{"compound": "Mn3MoO6", "space_group": "R-3", "method": "HSE06 hybrid DFT", "largest on-site spin moment [μB]": 4.079, "median optical excitation energy [eV]": 2.315}